Simulation summary

## MgBe3C2 (P63mc)
r²SCANh results
net spin moment: 0.00 μB/atom

## tetragonal FeGa2Sn (P4/mmm)
r²SCAN results
net spin moment: 0.00 μB/atom

## cubic MnAl3 (Pm-3m)
r²SCAN results
largest atomic magnetic moment: 3.36 μB
μ_0M_s: 0.00 T
unsigned degree of spin polarisation at E_F: 0.00 %
lowest energy among non-FM spin configurations, referenced to FM: -67 meV per magnetic atom

## MgSb5 (P-3m1)
r²SCAN+rVV10 results
cell volume per atom: 28.0 Å3/atom

## monoclinic BaTe2F10 (C2/c)
HSE06+D3 results
formation energy from the elements: -2.66 eV/atom

## orthorhombic GaTiSbO6 (P21212)
r²SCAN+rVV10 results
cell volume per atom: 10.6 Å3/atom

## orthorhombic MoNiIrSi2 (Pnma)
r²SCAN results
net spin moment: 0.00 μB/atom

## hexagonal CdSnAs (P63mc)
r²SCAN+rVV10 results
density ρ: 5.92 g/cm^3
ΔE vs. competing phases: 32 meV per atom
cohesive energy per atom: 2.71 eV/atom
DOS at the Fermi level: 0.05 per eV per atom

## orthorhombic CuPdO2 (Pmna)
r²SCAN+U+rVV10 results
cell volume per atom: 11.5 Å3/atom

## triclinic LaAlZrO5 (P-1)
r²SCAN results
density ρ: 5.98 g/cm^3
ΔE vs. competing phases: 68 meV per atom
cohesive energy per atom: 7.02 eV/atom

## trigonal AsTeCl (P3c1)
HSE results
calculated smallest direct gap: 2.03 eV

## monoclinic V2Mn3C3 (C2/m)
r²SCAN results
shear modulus: 93 GPa
elastic modulus (E): 235 GPa

## MgInSi (I4/mmm)
r²SCAN results
net spin moment: 0.00 μB/atom

## chalcopyrite ZnGeSb2(102) surface
r²SCAN+rVV10 results
γ_surf: 0.73 J/m²

## MgZn2Be2Te5 (Pna21)
r²SCAN+rVV10 results
formation energy from the elements: -0.58 eV/atom

## MnFe (Pmmn), (012) surface
r²SCAN results
electron work function: 3.99 eV

## monoclinic AuIrO4 (P21/c)
r²SCAN results
density ρ: 11.37 g/cm^3
cohesive energy per atom: 4.13 eV/atom
DOS at the Fermi level: 0.314 per eV per atom

## Li2CuFeRh4O9 (P-6m2)
r²SCAN+U results
incompressibility: 160 GPa

## tetragonal TiSi3 (I4/mmm)
r²SCAN results
density ρ: 3.98 g/cm^3
ΔE vs. competing phases: 371 meV per atom
cohesive energy per atom: 4.71 eV/atom
DOS at the Fermi level: 0.49 per eV per atom

## tetragonal In2Ge2Te(105) surface (I41/amd)
r²SCAN+rVV10 results
electron work function: 4.60 eV

## Mn2As (P4/nmm)
r²SCAN results
energy gain of noncollinear order over the lowest collinear state: 15.0 meV per magnetic atom
energy gain of noncollinear order at fixed geometry: 11.2 meV per magnetic atom
energy gain of noncoplanar order over the lowest coplanar or collinear state: 0.0 meV per magnetic atom
stabilisation energy of the lowest-energy order found (collinear or non-collinear) with respect to the candidate's own magnetic order: 15.0 meV per magnetic atom
spin-spin angle θ_ij of the nearest noncollinear pair: 88 degrees
net magnetisation per magnetic atom with non-collinear spins allowed: 0.00 μB

## Ni2Ir2S5 (P2/c)
r²SCAN+rVV10 results
formation energy from the elements: -0.49 eV/atom

## monoclinic HgNbSe3 (P21)
r²SCAN+rVV10 results
largest atomic magnetic moment: 0.51 μB
μ_0M_s: 0.00 T
lowest energy among non-FM spin configurations, referenced to FM: -9 meV per magnetic atom

## orthorhombic In6B (Imm2)
r²SCAN results
cell volume per atom: 24.0 Å3/atom

## hexagonal HfN (hafnium mononitride) (P63/mmc), NSP calculation
r²SCAN results
density ρ: 13.55 g/cm^3
cohesive energy per atom: 7.34 eV/atom
DOS at the Fermi level: 0.167 per eV per atom
experimental value: HfN (Fm-3m): cohesive energy = 371 kcal/mol; HfN (NaCl type, Fm-3m): density = 13.8 g/cm³ (X-ray density)

## orthorhombic Sc2ZrO(110) surface (Cmmm)
r²SCAN results
electron work function: 3.52 eV

## monoclinic MgTi2Au (Pm)
r²SCAN results
remark: the magnetic order is undecided
largest atomic magnetic moment: 0.55 μB
μ_0M_s: 0.00 T
unsigned degree of spin polarisation at E_F: 0.00 %
lowest energy among non-FM spin configurations, referenced to FM: -3 meV per magnetic atom

## orthorhombic WO2 (tungsten(IV) oxide) (Pnma)
r²SCAN results
net spin moment: 0.00 μB/atom

## Zn3Mo2N4 (R-3m)
r²SCAN results
formation energy from the elements: -0.31 eV/atom

## cubic CrCo6Ga (Fm-3m)
r²SCAN results
formation energy from the elements: 0.09 eV/atom

## monoclinic SnIrS4 (C2/m)
r²SCAN+rVV10 results
cell volume per atom: 20.1 Å3/atom

## tetragonal VCuSi2 (I4/mmm)
r²SCAN results
net spin moment: 0.00 μB/atom